Calculated properties

PBEsol gives monoclinic Ba1 Sn2 Sr1 Te4 (P2/m, no. 10) (remark: doubtful) a static relative permittivity of 32.9.
PBEsol gives monoclinic Mo1 O5 Si1 (C2/c, no. 15) an average electronic part of the relative permittivity of 5.712 and a directionally averaged long-wavelength refractive index of 2.390.
r²SCAN+rVV10 predicts that orthorhombic Cd1 N1 Zr2 (Cmcm, no. 63) has a mean atomic volume of 16.8 Å³ per atom.
PET-OMAD-S (machine-learned potential) gives tetragonal Ca1 Ir2 Zr2 (I4/mmm, no. 139) (remark: without LO-TO splitting) a top zone-centre optical mode of 238 1/cm.
PBEsol gives hexagonal O1 Sc1 (P6$_{3}$/mmc, no. 194) a ρλ product along [001] of 6.153 10⁻¹⁶ Ω m².
r2SCAN gives orthorhombic F1 H1 Mg1 (I2$_{1}$2$_{1}$2$_{1}$, no. 24) a mean atomic volume of 25.0 Å³ per atom.
HSE06 gives monoclinic Au1 Ga1 Mg1 Se3 (Cm, no. 8) (in the MgAgGaSe$_{3}$ lattice) an average nearest-neighbor distance of 2.455 angstrom and a mean bond length between the Au site and its 4 nearest neighbours of 2.660 angstrom.
PBEsol gives tetragonal Al1 Cu1 Ni2 (P4/mmm, no. 123) a lowest zone-centre optic mode frequency (negative when imaginary) of 185.4 1/cm, a phonon-limited in-plane resistivity ρ$_{ab}$ at 300 K of 10.83 uOhm cm, a phonon-induced electrical resistivity in the c direction at 300 K of 6.316 uOhm cm, an EPC constant λ of 0.110 and a conduction-electron mean free path at 300 K of 21.73 nm.